DFT results

Within HSE06 hybrid DFT, Bi on Ga's site in β-Ga2O3 [C2/m] (charge +1, spin 1/2, on the Ga site with 6 O at a mean 2.00 Å, about Cs symmetry, nucleus: O with 3 Ga at 1.89 to 2.12 Å and 1 Bi at 2.25 Å, 2.25 Å from the atom with the most spin, mean of 2 alike) is found to have a net p spin on the atom (in its PAW sphere) of 0.079 electrons.

Within HSE06 hybrid DFT, the Nᵢ-Sn_Hf complex in monoclinic HfO₂ (charge 0, spin 1/2, about C1 symmetry, nucleus: O with 4 Hf at 2.13 to 2.28 Å, 3.59 Å from the atom with the most spin) is found to have a net p spin on the atom (in its PAW sphere) of 0.006 electrons.